Pb2ZnSnS4 in Pmm2 | HISS | calculated Eg (direct) 0.286 eV
BeLi2SiTe4 in I-4 | revPBE0 | calculated Eg (direct) 3.385 eV
AgGaSe4Zn2 in I-42m, No. 121, uniaxial strain ε = -1.2% along [110] | GGA-PBEsol | calculated Eg (direct) 0.705 eV
As3Ga2In2P in Pmm2, No. 25 | DD-RSH-CAM | calculated Eg (direct) 0.844 eV
MgPb4S5 in R-3m, No. 166 | GGA-PBEsol | calculated Eg (direct) 0.411 eV
B2 IrY | HSE (remark: doubtful) | calculated Eg (direct) 1.417 eV
Rb4SSe in P4/mmm, No. 123, cell parameters taken from K4SSe | MS-B86bl | calculated Eg (direct) 2.756 eV
GeSi2 in Imma, No. 74, uniaxial [010] strain of +1%, laterally clamped | r2SCAN0 | calculated Eg (direct) 2.289 eV